Simulation summary

The band of the Ga-O stretch of O bonded to Ga, In and Zn (mixed with the Zn-O stretch of O bonded to two Ga and two Zn; one mode per cell) at the reacting site before the step O-H* + O-ZnEt* → (O)2Zn* + C2H6 (earlier: ZnEt2 binds at O-H and loses Et as C2H6) on a-InGaZnO₄ surface at a coverage of 6.9 OH/nm² (simulation cell of 1.2 nm²) was studied in r2SCAN+rVV10 (remark: such values missed their lab check in r2SCAN+rVV10; one small patch, and a learned potential made the glass; less sure, as it couples to atoms that were held), where its harmonic frequency ω equals 523 cm⁻¹ and its harmonic vibrational frequency upon H-to-D isotopic substitution equals 530 cm⁻¹.

A complex of Be at the Ga position and a Sb monovacancy in zinc blende GaSb (F4̄3m, cubic) (charge 0, Cs symmetry, local vibrational mode: the 3rd highest of 3) was studied in PBEsol at r2SCAN's lattice, where its ω_harm (64-site cell, 1 k-point) equals 248 cm⁻¹.

Within GGA-PBEsol, the band of the Si-O stretch of OH bonded to Si (one mode per cell) at the reacting site after the step O-H* + Hf(OEt)4 → O-Hf(OEt)3* + EtOH on alpha-cristobalite SiO₂ (101) surface carrying 4.9 × 10¹⁴ single silanols/cm² (simulation cell of 1.6 nm²) (remark: such values missed their lab check in r2SCAN+rVV10; the product may have lower forms) is found to have a harmonic frequency ω of 954 cm⁻¹.

A complex of H in an interstitial position and H in an interstitial position in ferroelectric orthorhombic HfO₂ (charge -2, C1 symmetry, local vibrational mode: the 2nd highest of 6) was studied in RPBE at r2SCAN's lattice, where its ω_harm (96-site cell, 1 k-point) equals 1587 cm⁻¹.

Within r2SCAN+rVV10, a gain peak (mostly the rock of CH3 bonded to N; the highest in wavenumber of 3 such) in the infrared difference spectrum (after less before, reacting groups only, field normal to the surface, 20 cm-1 line width) of the step Hf(NMe2)4 → Hf(NMe2)3* + NMe2* on bare Al(111) (1.1 nm² cell) (remark: such values missed their lab check in r2SCAN+rVV10; the product may have lower forms) is found to have a harmonic frequency ω of 1268 cm⁻¹.

The band of the antisymmetric Si-C stretch of CH3 bonded to Si (mixed with the rock of CH3 bonded to Si; the higher in wavenumber of 2 such; 2 modes per cell) at the reacting site after the step SiMe3(NMe2) → SiMe3* + NMe2* on bare (101̄0) surface of GaN (simulation cell of 1.0 nm²) was studied in r2SCAN+rVV10 (remark: the product may have lower forms), where its intensity-weighted band centre (harmonic) equals 686 cm⁻¹.

The band of the rock of CH3 bonded to Si (mixed with the antisymmetric Si-N stretch of N bonded to three Si; skeletal bend at Si bonded to three C and N; the 2nd highest in wavenumber of 4 such; one mode per cell) at the reacting site after the step N-H* + SiMe3(NMe2) → N-SiMe3* + HNMe2 on amorphous Si₃N₄ surface terminated with 4.3 NH₂ and 4.3 NH groups per nm² (simulation cell of 1.2 nm²) was studied in rev-vdW-DF2 (remark: such values missed their lab check in r2SCAN+rVV10; one small patch, and a learned potential made the glass; the product may have lower forms), where its harmonic frequency ω equals 773 cm⁻¹.

Within GGA-PBEsol, the band of the bend of OH bonded to two Al and Ru (mixed with the bend of OH bonded to two Al; the 3rd highest in wavenumber of 3 such; 2 modes per cell) at the reacting site after the step O-H* + RuCp2 → O-Ru(C5H5)* + CpH on surface-hydroxylated α-Al₂O₃(0001) with bridge-bonded OH at an areal density of 15.3 nm⁻² (simulation cell of 1.4 nm²) (remark: such values missed their lab check in r2SCAN+rVV10; the product may have lower forms) is found to have an intensity-weighted band centre (harmonic) of 853 cm⁻¹.

The band of the less bonded S-H stretch of hydrogen-bonded SH2 bonded to Zn (one mode per cell) at the reacting site before the step S-H* + SiMe3(NMe2) → S-SiMe3* + HNMe2 on zinc-blende ZnS(110), with one H2S for each top Zn, a third of them split into SH and H (1.2 nm² cell) was studied in GGA-PBEsol, where its harmonic frequency ω equals 2235 cm⁻¹.

Within PBEsol at r2SCAN's lattice, Ga on As's site next to O on As's site in zinc-blende GaAs (F-43m) (charge -1, Cs symmetry, local vibrational mode: the highest of 2 found about its light atoms) is found to have an ω_harm (64-site cell, 1 k-point) of 381 cm⁻¹.

The band of the antisymmetric C-H stretch of CH2 bonded to C and N (the higher in wavenumber of 2 such; 2 modes per cell) at the reacting site after the step Hf(NEtMe)4 → Hf(NEtMe)3* + NEtMe* on p(2×2) buckled-dimer reconstruction of clean Ge(100) (simulation cell of 1.3 nm²) was studied in GGA-PBEsol (remark: another conformer than in r2SCAN+rVV10; the product may have lower forms), where its intensity-weighted band centre (harmonic) equals 2928 cm⁻¹.

Mg on In's site next to P on In's site in zinc-blende InP (F-43m) (charge +1, Cs symmetry, local vibrational mode: the 2nd highest of 12 found about its light atoms) was studied in PBEsol at r2SCAN's lattice (remark: further local modes may be missing), where its ω_harm (64-site cell, 1 k-point) equals 374 cm⁻¹.

Within r2SCAN+rVV10, the band of the antisymmetric Ge-H stretch of GeH2 bonded to two Ge (one mode per cell) at the reacting site after the step Ge2H6(g) → Ge2H5* + H* (at the two atoms of one dimer (bare Ge and bare Ge)) on Si(001)-2×1 with all other surface sites capped by H (simulation cell of 2.4 nm²) (remark: the product may have lower forms) is found to have a harmonic frequency ω of 2121 cm⁻¹, an anharmonic frequency (Morse estimate) of 2041 cm⁻¹ and a harmonic vibrational frequency upon H-to-D isotopic substitution of 1512 cm⁻¹.

Within r²SCAN, a complex of a S monovacancy and H in an interstitial position in 2H-MoS₂ (2H polytype, at the measured lattice, charge +1, C3v symmetry, local vibrational mode: the 2nd highest of 2, 2-fold degenerate) is found to have a harmonic frequency ω of 778 cm⁻¹, a wavenumber ν̃ in the harmonic approximation from the smaller displacement set of the XC functional comparison of 782 cm⁻¹ and a harmonic vibrational frequency of the deuterated defect (H → D) of 554 cm⁻¹.

Within r2SCAN+rVV10, the band of the symmetric W-F stretch of F bonded to Ru and W (one mode per cell) at the reacting site after the step WF6 → WF5* + F* on pristine Ru(0001) (simulation cell of 1.0 nm²) (remark: such values missed their lab check in r2SCAN+rVV10; the product may have lower forms) is found to have a harmonic frequency ω of 530 cm⁻¹.

Within GGA-PBEsol, the band of the antisymmetric Mo-N stretch of N bonded to two C and two Mo (mixed with the skeletal bend at N bonded to two C and two Mo; one mode per cell) at the reacting site before the step NMe2* → MeN=CH2* + H* (earlier: NMe2 is adsorbed alone) on pristine Mo(110) (simulation cell of 1.1 nm²) (remark: such values missed their lab check in r2SCAN+rVV10) is found to have a harmonic frequency ω of 386 cm⁻¹.